DFT results

LAK predicts that hexagonal YSi2 (DFT-r2SCAN optimised crystal structure) (remark: the lattice has imaginary phonons at 295 K in one or more functionals) has an average carrier speed at the Fermi level of 8.26 ×10⁵ m/s.

DFT (r2SCAN) predicts that a Ga atom (bonded to 4 O; 3.14 Å from the defect) at an O vacancy (charge +2; the missing O was bonded to 1 Ga and 2 Zn; nearest metals Zn at 1.9 Å, Zn at 2.1 Å, Ga at 2.6 Å, Ga at 3.1 Å and Zn at 3.2 Å) in a-InGaZnO (In:Ga:Zn = 1:1:2) (remark: such values missed their lab check; a learned potential made the glass) has a ⁷¹Ga C_Q of 16.0 MHz and a quadrupolar asymmetry of 0.49.

DFT (r2SCAN) gives interstitial F at the Σ11 (113)[1-10] symmetric tilt grain boundary in L12 Al3Sc (one solute atom per 1.11 nm²) (remark: not checked against measurements) an E_seg at the most stable site, relative to a bulk Al3Sc interstitial site (negative = bound) of -1.33 eV.

optB88-vdW//rev-vdW-DF2 predicts that an adlayer of atomic Si on Ru(10-15) (1.35 nm² cell) has an average formation energy per adsorbate with respect to SiH4 and H2 gases, 14.8 adsorbates/nm² of -1.07 eV.

hybrid DFT (HSE06) gives V_C-Si_C in cubic diamond (C) (most stable configuration on the diffusion path) (remark: the same calculation in r2SCAN missed its lab check) a lowest principal elastic dipole moment at charge -2 and EF = Ev (positive sign: defect expands the lattice) of -24.2 eV, a middle eigenvalue of the elastic dipole tensor, charge state -2, EF at the valence band maximum (positive for lattice expansion) of 25.9 eV and a highest principal component of the elastic dipole tensor, P_max (charge state -2, Fermi level at the valence band maximum, positive for expansion of the host) of 25.9 eV.

r2SCAN + a Boltzmann size-effect model predicts that cubic Laves phase HfMo2 ((001) single crystal, transport along [110], fully diffuse surface scattering (p = 0)) (remark: not checked against measurements; its bulk resistivity comes from a calculation that missed its lab check) has a 295 K resistivity of a square nanowire, 5 nm × 5 nm cross-section of 32.4 μΩ cm, a 295 K resistivity of a square nanowire, 10 nm × 10 nm cross-section of 22.5 μΩ cm and a 295 K resistivity of a square nanowire, 20 nm × 20 nm cross-section of 17.2 μΩ cm.

HSE06 on r2SCAN+rVV10 geometries gives antipolar orthorhombic Pbca HfO2 with a nickel cation fraction of 3.12% and a compensating oxygen-vacancy concentration of 1.56% of O sites (relaxed lattice parameters and positions (zero stress), one Hf31NiO63 SQS, no configurational averaging) (remark: not checked against measurements) a highest occupied level relative to that of the polar Pca2_1 phase, aligned at the anions of -0.15 eV and an E_CBM − E_CBM(polar Pca21 phase), aligned at the anions of -0.03 eV.

PBEsol + Boltzmann transport with a constant relaxation time predicts that Cs7O [P-6m2, #187] (DFT-r2SCAN optimised crystal structure) (remark: the same calculation in r2SCAN missed its lab check on Hall coefficients for a constant mean free path) has an ordinary low-field Hall coefficient RH for B ∥ a at 295 K (negative for electrons) of -22.9 ×10⁻¹⁰ m³/C, an ordinary Hall coefficient R0 in the low-field limit (T = 295 K, H ∥ c, negative for electrons) of -7.15 ×10⁻¹⁰ m³/C and an orientationally averaged weak-field ordinary Hall coefficient at 295 K of -17.7 ×10⁻¹⁰ m³/C.